Relaxed structures from a DFT study of Fe on Si's site at the C core of the basal 30° Shockley partial in SiC (P63mc)

They can include metastable forms and reference structures, such as a clean host or a free molecule. Learned potentials proposed many of the starting structures, and made any amorphous part.

The defect in the dipole's cell (C448FeSi447, charge +2, net moment 4 μB), relaxed in r2SCAN:
896
Lattice="19.1785 -20.1684 -0.681 18.2296 20.1684 0.7312 0 0 12.3107" pbc="T T T"
Si 20.816 -2.201 0.134
C 15.365 -0.337 0.069
Si 11.815 0.268 0.086
C 17.271 -17.958 0.189
Si 20.837 -17.332 0.195
C 20.888 -15.442 0.248
C 20.896 -5.353 0.243
Si 19.104 -4.731 0.229
C 19.05 -2.834 0.157
C 24.434 -2.798 0.188
Si 15.482 -2.228 0.191
Si 26.212 -2.15 0.208
C 15.553 -15.435 0.283
Si 19.114 -14.809 0.258
C 19.141 -12.914 0.29
C 24.499 -12.922 0.314
Si 15.586 -12.288 0.324
Si 20.925 -12.289 0.291
C 15.592 -10.404 0.324
C 20.932 -10.397 0.302
Si 17.37 -9.773 0.302
Si 22.713 -9.762 0.323
C 17.362 -7.88 0.284
C 22.705 -7.86 0.317
Si 15.583 -7.265 0.3
Si 20.918 -7.245 0.284
C 15.561 -5.379 0.273
Si 13.781 -4.768 0.32
Si 24.473 -4.699 0.279
C 13.734 -2.877 0.285
C 13.806 -12.904 0.364
C 10.257 -10.392 0.428
C 26.287 -10.401 0.383
Si 12.037 -9.776 0.377
Si 28.07 -9.768 0.448
C 12.033 -7.893 0.359
Si 10.254 -7.287 0.419
Si 26.284 -7.215 0.39
C 10.25 -5.408 0.429
C 26.28 -5.3 0.358
Si 10.229 -2.346 0.443
C 10.224 -0.519 0.408
C 28.066 -7.855 0.473
Si 8.473 -4.794 0.512
Si 29.895 -4.703 0.538
C 31.673 -5.35 0.592
C 8.474 -2.921 0.57
C 29.937 -2.801 0.595
C 3.227 -2.842 0.668
Si 5.007 -2.221 0.657
Si 31.755 -2.195 0.684
C 5.098 -0.325 0.75
C 31.876 -0.298 0.829
Si 3.336 0.313 0.775
Si 8.632 0.277 0.771
Si 35.423 0.321 0.834
Si 30.148 0.351 0.897
C 3.43 2.203 0.874
C 8.827 2.142 1.013
C 30.204 2.243 1.021
Si 7.038 2.807 0.951
Si 33.743 2.846 0.957
C 7.083 4.697 0.999
Si 5.297 5.346 0.966
Si 7.109 7.864 1.04
Si 28.487 2.973 1.143
Si 10.694 5.3 1.121
Si 32.02 5.376 1.068
C 10.688 7.212 1.121
C 12.493 4.679 1.248
C 28.488 4.823 1.164
Si 26.708 5.423 1.243
C 26.708 7.297 1.234
Si 12.471 7.852 1.199
Si 28.487 7.905 1.173
C 12.464 9.752 1.21
Si 24.926 10.4 1.229
C 24.93 12.282 1.225
Si 12.473 12.922 1.244
C 24.995 2.255 1.322
Si 12.52 2.784 1.347
C 23.181 4.754 1.323
Si 16.076 5.35 1.32
Si 21.402 5.375 1.342
C 16.051 7.244 1.277
C 21.383 7.265 1.308
Si 17.827 7.877 1.3
Si 23.152 7.899 1.285
C 17.817 9.765 1.29
C 23.149 9.777 1.267
Si 14.248 10.389 1.258
Si 19.596 10.4 1.292
C 14.253 12.291 1.279
C 19.604 12.293 1.3
Si 17.828 12.915 1.308
Si 23.159 12.91 1.272
C 17.854 14.805 1.339
C 23.178 14.794 1.303
Si 16.082 15.438 1.336
Si 21.412 15.432 1.339
C 14.336 2.186 1.415
C 19.704 2.215 1.427
Si 17.915 2.837 1.422
Si 23.217 2.869 1.375
C 17.864 4.725 1.353
C 16.133 17.334 1.397
Si 17.925 17.964 1.416
C 23.345 -0.298 1.533
Si 19.802 0.321 1.532
Si 25.067 0.361 1.452
C 18.004 19.859 1.494
C 18.05 -0.323 1.566
Si 14.456 0.295 1.599
C 19.932 -17.959 1.719
Si 18.168 -17.328 1.737
C 16.391 -2.848 1.729
C 21.73 -2.822 1.695
Si 18.148 -2.212 1.683
Si 23.499 -2.185 1.692
C 12.687 -0.363 1.709
C 18.215 -15.439 1.792
Si 16.448 -14.805 1.822
Si 21.788 -14.811 1.798
C 21.817 -12.913 1.828
Si 18.252 -12.29 1.834
C 18.26 -10.402 1.839
Si 20.039 -9.768 1.838
C 14.698 -7.887 1.849
C 20.03 -7.871 1.824
Si 18.248 -7.255 1.817
C 18.225 -5.365 1.78
C 23.581 -5.333 1.82
Si 16.442 -4.743 1.793
Si 21.781 -4.719 1.776
C 27.203 -2.725 1.82
Si 12.834 -2.249 1.822
C 16.471 -12.913 1.854
Si 12.925 -12.276 1.914
Si 23.603 -12.29 1.85
C 12.928 -10.4 1.907
C 23.609 -10.394 1.868
Si 14.705 -9.776 1.868
Si 25.392 -9.759 1.912
C 25.387 -7.847 1.919
Si 12.918 -7.279 1.888
Si 23.596 -7.231 1.86
C 12.902 -5.397 1.875
Si 27.19 -4.663 1.904
Si 9.364 -9.777 1.976
C 9.362 -7.9 1.964
Si 7.588 -7.282 2.028
Si 28.966 -7.226 2.03
C 28.975 -5.318 2.047
Si 11.124 -4.79 1.965
C 11.092 -2.892 1.995
C 7.594 -5.407 2.056
Si 5.834 -4.753 2.114
Si 7.642 -2.259 2.147
Si 29.044 -2.171 2.132
Si 32.583 -4.724 2.155
C 5.866 -2.86 2.178
C 32.632 -2.825 2.221
Si 2.351 -2.208 2.219
Si 34.434 -2.202 2.263
C 7.745 -0.362 2.275
C 2.427 -0.312 2.294
Si 0.67 0.319 2.315
Si 5.987 0.296 2.313
C 29.252 -0.291 2.429
C 34.521 -0.306 2.361
Si 32.766 0.331 2.393
Si 27.621 0.55 2.409
Si 4.335 2.829 2.435
C 6.112 2.184 2.454
C 32.846 2.219 2.491
C 4.389 4.719 2.489
Si 9.773 2.741 2.628
Si 31.1 2.866 2.561
C 9.789 4.653 2.627
C 31.125 4.75 2.612
Si 7.996 5.318 2.561
C 8.006 7.226 2.584
Si 9.79 7.853 2.65
C 27.613 2.363 2.704
Si 29.372 5.419 2.694
C 29.376 7.293 2.704
C 9.786 9.757 2.676
Si 11.569 10.393 2.74
Si 25.843 2.925 2.83
C 25.826 4.792 2.801
Si 13.396 5.332 2.787
Si 24.051 5.4 2.847
C 13.374 7.231 2.752
C 18.72 7.255 2.846
C 24.042 7.282 2.822
Si 15.154 7.868 2.804
Si 20.493 7.886 2.845
Si 25.816 7.904 2.779
C 15.144 9.759 2.802
C 20.486 9.771 2.829
C 25.815 9.777 2.761
Si 16.926 10.395 2.827
Si 22.261 10.403 2.811
C 11.569 12.301 2.768
C 16.932 12.292 2.841
C 22.268 12.292 2.813
Si 15.153 12.915 2.828
Si 20.495 12.916 2.84
C 11.599 2.132 2.882
C 22.356 2.23 2.933
Si 15.241 2.826 2.94
C 15.19 4.714 2.859
C 20.527 4.736 2.892
Si 18.745 5.363 2.885
C 15.178 14.808 2.859
C 20.518 14.803 2.872
Si 18.75 15.436 2.888
C 18.797 17.331 2.945
C 26.053 -0.25 3.01
C 17.038 2.206 2.971
Si 20.574 2.849 2.952
C 15.411 -0.336 3.127
C 20.7 -0.312 3.093
Si 17.154 0.311 3.085
Si 22.445 0.337 3.051
C 19.05 -2.834 3.237
Si 20.814 -2.201 3.213
C 17.271 -17.957 3.266
Si 20.832 -17.33 3.272
C 20.885 -15.44 3.326
Si 19.112 -14.807 3.336
C 15.567 -5.38 3.348
C 20.896 -5.353 3.322
Si 19.105 -4.73 3.308
C 13.753 -2.875 3.341
C 24.447 -2.788 3.265
Si 15.498 -2.225 3.259
Si 26.233 -2.131 3.289
Si 11.784 0.249 3.281
C 15.553 -15.435 3.36
C 13.806 -12.905 3.441
C 19.14 -12.913 3.368
C 24.498 -12.92 3.391
Si 15.587 -12.289 3.401
Si 20.924 -12.288 3.368
C 15.593 -10.406 3.4
C 20.931 -10.397 3.38
Si 17.37 -9.774 3.379
Si 22.713 -9.762 3.401
C 12.034 -7.899 3.437
C 17.364 -7.881 3.361
C 22.705 -7.861 3.395
Si 15.586 -7.266 3.377
Si 20.918 -7.245 3.362
C 26.281 -5.3 3.435
Si 13.789 -4.767 3.389
Si 24.477 -4.693 3.356
C 10.256 -10.393 3.506
C 26.287 -10.401 3.46
Si 12.037 -9.78 3.454
Si 28.07 -9.767 3.525
Si 10.251 -7.299 3.492
Si 26.284 -7.214 3.467
C 10.245 -5.432 3.502
C 28.067 -7.854 3.551
Si 8.475 -4.798 3.593
Si 29.894 -4.703 3.62
Si 10.23 -2.331 3.607
C 31.672 -5.349 3.671
C 8.473 -2.921 3.66
C 3.216 -2.845 3.744
C 29.933 -2.8 3.683
Si 4.99 -2.221 3.733
Si 31.75 -2.19 3.766
C 5.06 -0.325 3.818
Si 3.316 0.315 3.847
C 31.855 -0.293 3.92
Si 8.579 0.262 3.873
Si 35.425 0.321 3.912
Si 30.109 0.361 3.992
C 3.421 2.205 3.952
Si 7.027 2.809 4.027
Si 33.743 2.847 4.035
Si 5.295 5.348 4.043
C 8.806 2.141 4.091
C 30.205 2.242 4.103
C 7.078 4.7 4.076
Si 32.021 5.376 4.145
Si 7.108 7.865 4.117
C 10.212 -0.512 4.153
Si 28.482 2.934 4.228
C 28.485 4.801 4.245
Si 10.698 5.306 4.191
C 10.69 7.217 4.197
C 12.502 4.692 4.315
Si 26.71 5.417 4.321
C 26.708 7.293 4.311
Si 12.473 7.858 4.275
Si 28.486 7.905 4.251
C 12.465 9.756 4.288
C 23.149 9.776 4.345
Si 14.249 10.391 4.335
Si 24.925 10.398 4.308
C 24.928 12.279 4.305
Si 12.473 12.922 4.322
Si 23.157 12.907 4.349
C 24.997 2.263 4.396
Si 12.539 2.803 4.399
C 17.865 4.726 4.431
C 23.181 4.754 4.401
Si 16.079 5.353 4.396
Si 21.401 5.375 4.419
C 16.052 7.247 4.355
C 21.383 7.265 4.386
Si 17.828 7.878 4.378
Si 23.152 7.898 4.362
C 17.818 9.766 4.368
Si 19.597 10.4 4.37
C 14.253 12.292 4.357
C 19.604 12.293 4.379
Si 17.828 12.916 4.386
C 17.854 14.805 4.417
C 23.173 14.791 4.381
Si 16.083 15.438 4.414
Si 21.408 15.431 4.417
Si 25.106 0.378 4.513
C 14.357 2.193 4.483
C 19.705 2.216 4.506
Si 17.918 2.839 4.499
Si 23.218 2.87 4.451
C 16.133 17.334 4.474
Si 17.925 17.964 4.495
C 23.366 -0.289 4.599
Si 14.539 0.301 4.649
Si 19.801 0.321 4.615
C 18.005 19.859 4.574
C 12.849 -0.369 4.73
C 18.047 -0.32 4.651
C 19.932 -17.959 4.799
Si 18.168 -17.328 4.816
C 16.388 -2.843 4.811
C 21.733 -2.819 4.772
Si 18.148 -2.21 4.764
Si 23.504 -2.178 4.766
C 18.215 -15.439 4.87
Si 16.448 -14.805 4.9
Si 21.786 -14.808 4.875
C 16.47 -12.913 4.932
C 21.816 -12.912 4.906
Si 18.252 -12.29 4.912
Si 23.604 -12.291 4.928
C 18.259 -10.402 4.918
C 23.609 -10.394 4.947
Si 14.709 -9.78 4.945
Si 20.038 -9.768 4.916
C 14.707 -7.896 4.926
C 20.03 -7.871 4.903
Si 18.247 -7.254 4.895
Si 23.597 -7.231 4.937
C 12.931 -5.422 4.949
C 18.224 -5.364 4.859
C 23.582 -5.334 4.895
Si 16.441 -4.74 4.871
Si 21.783 -4.718 4.853
C 27.196 -2.732 4.901
Si 12.875 -2.263 4.88
Si 12.925 -12.276 4.991
C 12.929 -10.4 4.985
Si 25.392 -9.759 4.99
C 9.362 -7.901 5.043
C 25.387 -7.846 4.996
Si 12.932 -7.293 4.964
Si 11.156 -4.848 5.02
Si 27.188 -4.664 4.982
C 11.172 -3.016 5.024
Si 9.363 -9.777 5.055
Si 7.587 -7.282 5.106
Si 28.965 -7.227 5.108
C 7.59 -5.408 5.133
C 28.973 -5.32 5.125
Si 5.828 -4.757 5.189
Si 32.584 -4.725 5.232
Si 7.601 -2.253 5.212
Si 29.022 -2.158 5.213
C 5.844 -2.869 5.252
C 32.636 -2.827 5.297
Si 2.352 -2.208 5.3
Si 34.436 -2.202 5.34
C 7.611 -0.359 5.326
C 2.431 -0.312 5.381
C 34.526 -0.307 5.436
Si 0.672 0.319 5.397
Si 5.923 0.305 5.384
C 29.161 -0.264 5.496
Si 32.775 0.332 5.464
C 6.095 2.191 5.529
Si 4.327 2.835 5.512
C 32.849 2.22 5.569
Si 31.102 2.868 5.636
C 4.385 4.723 5.566
Si 7.998 5.317 5.633
Si 9.791 2.751 5.676
C 9.794 4.658 5.697
C 31.127 4.752 5.69
C 8.007 7.226 5.661
Si 9.791 7.854 5.726
C 27.591 2.365 5.78
Si 29.373 5.421 5.764
C 13.375 7.235 5.83
C 29.376 7.294 5.779
C 9.787 9.758 5.754
C 25.814 9.776 5.839
Si 11.569 10.393 5.819
C 11.569 12.301 5.846
C 10.246 -0.518 5.903
C 11.635 2.163 5.925
Si 25.831 2.932 5.907
C 15.192 4.718 5.937
C 25.822 4.796 5.881
Si 13.399 5.338 5.86
Si 24.048 5.402 5.924
C 18.72 7.256 5.925
C 24.041 7.283 5.9
Si 15.155 7.869 5.882
Si 20.493 7.886 5.923
Si 25.816 7.904 5.856
C 15.144 9.76 5.88
C 20.486 9.771 5.908
Si 16.926 10.396 5.904
Si 22.261 10.403 5.889
C 16.932 12.292 5.919
C 22.268 12.292 5.892
Si 15.154 12.915 5.906
Si 20.495 12.915 5.919
C 15.179 14.808 5.937
C 22.358 2.23 6.011
Si 15.246 2.833 6.012
Si 20.575 2.849 6.03
C 20.527 4.736 5.97
Si 18.745 5.363 5.963
C 20.518 14.803 5.951
Si 18.75 15.436 5.967
C 18.797 17.331 6.025
C 25.966 -0.282 6.076
Si 22.454 0.338 6.123
Si 27.603 0.552 6.083
C 17.04 2.208 6.05
C 15.408 -0.328 6.225
C 20.707 -0.311 6.17
Si 11.863 0.284 6.158
Si 17.157 0.316 6.179
C 17.27 -17.957 6.346
C 19.051 -2.833 6.316
C 24.434 -2.798 6.344
Si 15.501 -2.218 6.346
Si 20.817 -2.2 6.291
Si 20.834 -17.331 6.352
C 15.552 -15.435 6.439
C 20.886 -15.441 6.404
Si 19.113 -14.808 6.414
C 19.14 -12.913 6.446
Si 20.925 -12.288 6.447
C 17.363 -7.879 6.44
Si 20.918 -7.245 6.44
C 15.565 -5.375 6.428
C 20.897 -5.352 6.399
Si 19.105 -4.73 6.386
Si 24.472 -4.699 6.434
C 13.75 -2.856 6.432
Si 26.212 -2.15 6.363
C 13.806 -12.905 6.52
C 24.5 -12.924 6.468
Si 15.586 -12.289 6.48
C 15.593 -10.406 6.481
C 20.932 -10.397 6.458
C 26.287 -10.402 6.538
Si 12.037 -9.779 6.532
Si 17.37 -9.773 6.458
Si 22.713 -9.762 6.479
C 12.034 -7.898 6.513
C 22.706 -7.86 6.473
Si 15.585 -7.264 6.455
Si 26.284 -7.214 6.546
C 26.28 -5.3 6.513
Si 13.787 -4.762 6.469
Si 10.256 -2.329 6.486
C 10.257 -10.393 6.585
Si 28.07 -9.768 6.603
C 28.066 -7.855 6.629
Si 10.252 -7.298 6.572
C 10.248 -5.429 6.574
C 31.673 -5.35 6.748
Si 8.481 -4.79 6.656
Si 29.895 -4.703 6.694
C 8.493 -2.907 6.7
C 3.221 -2.844 6.827
C 29.937 -2.801 6.751
Si 4.997 -2.221 6.814
Si 31.755 -2.195 6.839
Si 8.672 0.247 6.763
C 5.073 -0.326 6.919
Si 3.323 0.315 6.941
C 31.876 -0.298 6.984
Si 35.422 0.321 6.992
C 3.425 2.204 7.032
Si 30.148 0.351 7.052
C 8.842 2.119 7.136
Si 7.041 2.794 7.09
Si 33.743 2.847 7.114
C 7.088 4.688 7.149
Si 5.299 5.342 7.118
C 30.204 2.243 7.176
Si 32.02 5.376 7.223
Si 7.109 7.864 7.193
Si 28.487 2.973 7.298
C 28.488 4.823 7.319
Si 10.696 5.306 7.266
C 10.689 7.215 7.274
Si 28.487 7.904 7.329
Si 12.542 2.815 7.444
C 12.5 4.699 7.391
Si 26.708 5.423 7.399
C 16.051 7.247 7.434
C 26.708 7.296 7.389
Si 12.472 7.856 7.354
Si 23.152 7.898 7.441
C 12.465 9.754 7.367
C 17.818 9.766 7.446
C 23.149 9.776 7.423
Si 14.249 10.391 7.413
Si 19.596 10.4 7.448
Si 24.925 10.398 7.386
C 14.253 12.291 7.435
C 24.929 12.28 7.383
Si 12.473 12.922 7.4
Si 23.158 12.908 7.429
C 24.995 2.254 7.478
Si 23.217 2.869 7.531
C 17.864 4.727 7.51
C 23.181 4.754 7.48
Si 16.078 5.353 7.475
Si 21.401 5.375 7.498
C 21.383 7.265 7.464
Si 17.828 7.878 7.457
C 19.604 12.293 7.457
Si 17.828 12.915 7.464
C 17.853 14.805 7.496
C 23.175 14.792 7.462
Si 16.082 15.438 7.493
Si 21.41 15.431 7.496
Si 25.067 0.361 7.608
C 14.349 2.204 7.558
C 19.704 2.216 7.584
Si 17.917 2.84 7.579
C 16.132 17.334 7.554
Si 17.924 17.964 7.574
C 18.054 -0.32 7.732
C 23.345 -0.297 7.69
Si 14.49 0.322 7.731
Si 19.805 0.322 7.694
C 18.003 19.859 7.655
Si 18.15 -2.21 7.843
Si 23.5 -2.185 7.849
C 12.706 -0.33 7.765
C 19.933 -17.96 7.877
Si 18.169 -17.329 7.894
C 18.216 -15.44 7.948
C 18.225 -5.364 7.937
Si 16.442 -4.74 7.95
Si 21.781 -4.719 7.932
C 16.39 -2.844 7.89
C 21.73 -2.822 7.852
Si 16.448 -14.805 7.978
Si 21.791 -14.813 7.952
C 16.471 -12.913 8.01
C 21.818 -12.915 7.983
Si 18.252 -12.29 7.99
Si 23.605 -12.292 8.005
C 18.26 -10.401 7.996
C 23.609 -10.395 8.024
Si 14.705 -9.775 8.023
Si 20.038 -9.768 7.994
C 14.698 -7.886 8.003
C 20.03 -7.871 7.98
Si 12.92 -7.278 8.039
Si 18.248 -7.254 7.973
Si 23.596 -7.231 8.016
C 12.906 -5.393 8.022
C 23.581 -5.333 7.975
C 27.203 -2.725 7.975
Si 12.834 -2.246 7.967
Si 12.925 -12.276 8.07
C 12.928 -10.399 8.063
Si 9.364 -9.776 8.133
Si 25.392 -9.76 8.068
C 9.363 -7.899 8.122
C 25.387 -7.847 8.074
Si 11.129 -4.793 8.082
Si 27.19 -4.663 8.059
C 11.099 -2.89 8.066
Si 7.59 -7.277 8.182
Si 28.966 -7.227 8.186
C 7.6 -5.398 8.206
C 28.975 -5.318 8.202
Si 5.839 -4.75 8.265
Si 32.583 -4.724 8.311
C 5.881 -2.855 8.325
Si 7.663 -2.256 8.275
Si 29.044 -2.171 8.288
C 32.631 -2.825 8.377
Si 2.353 -2.208 8.378
Si 34.434 -2.202 8.419
C 7.825 -0.362 8.368
Si 6.023 0.294 8.445
C 2.43 -0.313 8.461
C 34.52 -0.307 8.518
Si 0.672 0.319 8.477
Si 32.766 0.331 8.549
C 29.253 -0.291 8.584
Si 27.621 0.55 8.562
C 6.129 2.179 8.603
C 32.846 2.219 8.647
Si 4.343 2.824 8.587
C 4.395 4.715 8.643
Si 9.759 2.739 8.737
Si 31.1 2.866 8.717
Si 7.994 5.315 8.71
C 8.007 7.223 8.738
C 9.791 4.65 8.771
C 31.125 4.75 8.768
Si 29.372 5.419 8.849
Si 9.791 7.851 8.805
C 9.787 9.755 8.832
C 27.613 2.363 8.859
Si 13.394 5.329 8.942
C 13.373 7.228 8.91
C 29.376 7.293 8.86
Si 25.816 7.905 8.934
C 25.815 9.777 8.917
Si 11.569 10.392 8.897
C 11.569 12.3 8.924
C 11.612 2.172 8.97
Si 25.843 2.925 8.986
C 15.188 4.714 9.016
C 20.526 4.736 9.049
C 25.826 4.792 8.957
Si 18.744 5.363 9.042
Si 24.051 5.4 9.002
C 18.72 7.255 9.003
C 24.043 7.282 8.977
Si 15.154 7.866 8.961
Si 20.493 7.886 9.001
C 15.143 9.758 8.958
C 20.486 9.771 8.985
Si 16.925 10.395 8.982
Si 22.261 10.404 8.967
C 16.931 12.291 8.997
C 22.268 12.292 8.97
Si 15.153 12.915 8.984
Si 20.495 12.916 8.997
C 15.178 14.808 9.016
C 20.519 14.803 9.03
Si 18.751 15.436 9.045
C 17.032 2.206 9.127
C 22.355 2.23 9.09
Si 15.239 2.83 9.097
Si 20.573 2.85 9.109
C 18.799 17.331 9.103
C 26.054 -0.25 9.165
Si 17.142 0.311 9.247
Si 22.446 0.337 9.209
C 15.383 -0.333 9.284
C 20.7 -0.312 9.252
Fe 11.82 0.294 9.346
C 17.271 -17.957 9.422
Si 20.839 -17.333 9.428
C 19.049 -2.833 9.395
C 24.447 -2.788 9.42
Si 15.486 -2.225 9.415
Si 20.814 -2.201 9.371
Si 26.233 -2.131 9.444
C 15.553 -15.435 9.516
C 20.89 -15.443 9.481
Si 19.115 -14.809 9.492
C 19.141 -12.914 9.523
C 24.5 -12.923 9.546
Si 20.925 -12.29 9.524
C 20.932 -10.398 9.535
Si 17.369 -9.773 9.535
C 17.361 -7.879 9.517
Si 15.582 -7.263 9.532
Si 20.917 -7.245 9.518
C 15.56 -5.375 9.503
C 20.895 -5.353 9.477
Si 13.781 -4.762 9.542
Si 19.104 -4.73 9.464
Si 24.477 -4.693 9.512
C 13.73 -2.863 9.499
C 13.806 -12.904 9.597
Si 15.587 -12.288 9.557
C 15.592 -10.404 9.557
C 26.287 -10.402 9.615
Si 12.037 -9.776 9.609
Si 22.713 -9.763 9.556
C 12.034 -7.892 9.591
C 22.705 -7.861 9.55
Si 10.255 -7.287 9.645
Si 26.284 -7.214 9.623
C 10.254 -5.408 9.648
C 26.282 -5.3 9.59
C 10.257 -10.39 9.663
Si 28.07 -9.768 9.681
C 28.067 -7.855 9.706
Si 8.482 -4.79 9.741
Si 10.266 -2.365 9.657
C 10.331 -0.489 9.724
C 31.672 -5.35 9.826
Si 29.894 -4.704 9.775
C 8.496 -2.901 9.798
C 29.933 -2.8 9.838
C 3.231 -2.841 9.899
Si 5.013 -2.221 9.885
Si 31.749 -2.19 9.922
C 5.115 -0.325 9.971
Si 3.344 0.313 10.003
Si 8.645 0.296 9.987
C 31.854 -0.293 10.076
Si 35.425 0.321 10.068
Si 30.109 0.361 10.147
C 3.435 2.201 10.107
C 8.838 2.147 10.236
Si 7.038 2.808 10.178
Si 33.744 2.847 10.19
C 7.086 4.695 10.23
Si 5.298 5.344 10.198
C 30.205 2.242 10.259
Si 10.691 5.295 10.348
Si 32.021 5.376 10.301
Si 7.109 7.863 10.272
Si 28.482 2.934 10.383
C 28.485 4.801 10.4
C 10.688 7.207 10.352
Si 12.47 7.852 10.432
Si 28.487 7.907 10.407
C 12.464 9.751 10.444
C 12.49 4.667 10.464
Si 26.71 5.418 10.477
C 16.051 7.244 10.511
C 21.383 7.266 10.542
C 26.709 7.294 10.467
Si 17.827 7.877 10.534
Si 23.153 7.899 10.518
C 17.817 9.765 10.524
C 23.15 9.777 10.5
Si 14.248 10.389 10.491
Si 19.596 10.4 10.526
Si 24.926 10.4 10.462
C 14.252 12.29 10.512
C 19.603 12.293 10.534
C 24.93 12.283 10.459
Si 12.472 12.921 10.478
Si 17.828 12.915 10.541
Si 23.159 12.91 10.505
C 23.179 14.796 10.535
C 14.347 2.183 10.641
C 24.997 2.263 10.552
Si 12.54 2.769 10.579
Si 23.218 2.87 10.607
C 17.862 4.724 10.588
C 23.181 4.754 10.556
Si 16.075 5.35 10.555
Si 21.402 5.376 10.575
C 17.854 14.805 10.573
Si 16.083 15.437 10.57
Si 21.413 15.433 10.572
C 16.134 17.333 10.63
Si 25.108 0.378 10.668
C 19.7 2.215 10.662
Si 17.912 2.836 10.658
Si 17.925 17.963 10.651
C 18.004 19.859 10.732
C 18.035 -0.322 10.808
C 23.368 -0.289 10.755
Si 14.484 0.294 10.8
Si 19.793 0.32 10.771
C 21.734 -2.819 10.927
Si 18.141 -2.212 10.919
Si 23.505 -2.178 10.922
C 12.757 -0.408 10.939
C 19.936 -17.961 10.953
Si 18.17 -17.33 10.97
C 18.217 -15.441 11.025
Si 21.79 -14.812 11.031
C 18.221 -5.364 11.014
C 23.582 -5.334 11.05
Si 16.435 -4.741 11.027
Si 21.783 -4.718 11.008
C 16.378 -2.843 10.966
Si 16.448 -14.805 11.055
C 16.471 -12.913 11.087
C 21.818 -12.914 11.061
Si 12.925 -12.275 11.146
Si 18.253 -12.29 11.067
Si 23.604 -12.292 11.084
C 12.928 -10.397 11.14
C 18.259 -10.402 11.073
C 23.609 -10.395 11.101
Si 14.706 -9.776 11.1
Si 20.038 -9.768 11.071
Si 25.392 -9.76 11.145
C 14.7 -7.889 11.081
C 20.029 -7.871 11.058
Si 12.924 -7.282 11.119
Si 18.246 -7.254 11.05
Si 23.597 -7.232 11.092
C 12.913 -5.403 11.104
Si 27.188 -4.664 11.137
C 27.197 -2.732 11.056
Si 12.85 -2.283 11.058
Si 9.366 -9.771 11.21
C 9.367 -7.89 11.198
C 25.388 -7.847 11.151
Si 11.137 -4.815 11.181
C 11.12 -2.942 11.191
Si 7.589 -7.278 11.259
Si 28.965 -7.228 11.263
C 7.597 -5.401 11.284
C 28.973 -5.321 11.28
Si 5.835 -4.752 11.344
Si 32.584 -4.725 11.387
C 5.87 -2.859 11.406
Si 7.642 -2.254 11.372
Si 29.022 -2.158 11.368
C 32.635 -2.827 11.452
Si 2.359 -2.208 11.452
Si 34.435 -2.202 11.495
C 7.742 -0.356 11.484
C 2.444 -0.313 11.53
Si 0.678 0.318 11.55
Si 5.988 0.303 11.537
C 34.524 -0.307 11.591
Si 32.774 0.332 11.619
C 29.161 -0.264 11.651
C 6.12 2.187 11.685
C 32.849 2.22 11.724
Si 4.339 2.829 11.667
C 4.392 4.718 11.721
Si 31.102 2.868 11.792
C 31.127 4.752 11.845
Si 7.998 5.316 11.794
C 8.006 7.224 11.817
C 27.591 2.365 11.936
Si 9.789 2.745 11.856
C 9.791 4.652 11.858
Si 29.374 5.422 11.919
C 29.377 7.295 11.934
Si 9.791 7.85 11.883
C 9.787 9.755 11.909
C 25.822 4.796 12.036
Si 13.389 5.316 12.026
C 13.37 7.22 11.984
Si 15.152 7.863 12.038
Si 25.817 7.906 12.011
C 15.141 9.756 12.036
C 25.817 9.78 11.993
Si 11.569 10.392 11.974
Si 22.262 10.404 12.044
C 11.569 12.3 12.001
C 22.269 12.293 12.046
C 11.621 2.144 12.102
Si 25.831 2.932 12.063
C 15.185 4.706 12.094
C 20.527 4.736 12.125
Si 18.745 5.362 12.119
Si 24.049 5.403 12.08
C 18.721 7.255 12.08
C 24.042 7.284 12.055
Si 20.493 7.886 12.078
C 20.486 9.771 12.063
Si 16.924 10.393 12.06
C 16.931 12.29 12.074
Si 15.153 12.914 12.061
Si 20.496 12.916 12.074
C 15.179 14.807 12.093
C 20.521 14.804 12.105
Si 18.752 15.437 12.121
C 25.967 -0.282 12.232
Si 27.603 0.552 12.236
C 17.028 2.203 12.208
C 22.358 2.23 12.166
Si 15.232 2.819 12.182
Si 20.574 2.849 12.185
C 18.802 17.332 12.179
C 20.706 -0.312 12.322
Si 17.131 0.309 12.33
Si 22.453 0.337 12.277
